DFT results

With HSE06@PBE, we obtain for the (010) surface of monoclinic HNaO (thickness t = 8.4 Å) a theoretical band-gap energy of 4.30 eV.

Calculations on AlP (R-3m) with HSE06 hybrid DFT yield a theoretical band-gap energy of 1.34 eV. Experiment gives AlP (F-43m) a band gap of 2.5 eV (0 K).

Calculations on L10 GaMn (P4/mmm) with DFT (PBE) yield a theoretical band-gap energy of 0.00 eV.

With r2SCAN meta-GGA, we obtain for a (010) thin film of In₂Pd (~7 Å thick ({100} of the parent tetragonal lattice), outermost In replaced by Sn) a theoretical band-gap energy of 0.00 eV.

Calculations on AsNa₃Se₄ (P4̄2₁c) with HSE06@PBE yield a theoretical band-gap energy of 1.28 eV.

Calculations on the (111) surface of Au₃Li (Pm3̄m) (thickness t = 11.5 Å) with r2SCAN+D3(BJ) yield a theoretical band-gap energy of 0.00 eV.

With r2SCAN meta-GGA, we obtain for the (100) surface of ordered Si₀.₅Ge₀.₅ (Pmma) (film thickness: 9.8 Å, termination: H) a theoretical band-gap energy of 1.32 eV. In the lab, Si0.5Ge0.5 (alloy, amorphous) shows an optical gap of 1.45 eV (film, hydrogenated a-Si,Ge:H, about 50 at.% Ge, glow discharge, Tauc plot).

Calculations on ordered W₀.₇₅Mo₀.₂₅ (R3̄m) with r2SCAN meta-GGA yield a theoretical band-gap energy of 0.00 eV.